Simulation summary

r2SCAN+U run on tetragonal Sr4Fe3MoO12 (No. 123) finished: magnetisation = 0.19 T
r2SCAN+U run on monoclinic CoV2O6·4H2O (No. 15) finished: magnetisation = 0.16 T
DFT (r2SCAN) run on tetragonal Ba4Sr15La (No. 123) finished: magnetisation = 0.013 T, spin polarisation at Fermi level = 10 %
r2SCAN+U run on monoclinic Mg2WMoO6 (No. 14) finished: magnetisation = 0.43 T